First-principles data

| crystal | symmetry | theory | formation energy per atom [eV per atom] |
|---|---|---|---|
| BeRu<sub>3</sub>Si<sub>2</sub> | I4/mmm | DFT-r2SCAN | -0.61 |
| Rh<sub>2</sub>YB | Pnma | DFT-r2SCAN | -0.62 |
| TiCs<sub>2</sub>SiO<sub>5</sub> | C2/m | DFT-r2SCAN | -2.78 |
| rubidium niobate (RbNbO<sub>3</sub>) | R3m | r2SCANh | -2.70 |
| CdNH<sub>3</sub>I<sub>2</sub> | Cm | optB86b-vdW | -0.46 |
| InAg<sub>2</sub>Pd<sub>2</sub>Ba | Cmmm | DFT-r2SCAN | -0.44 |
| ZrFe<sub>4</sub>N<sub>5</sub> | I-4 | DFT-r2SCAN | -0.45 |
| ReFe<sub>2</sub>O<sub>6</sub> | P4<sub>2</sub>/mnm | r2SCAN+rVV10 | -1.71 |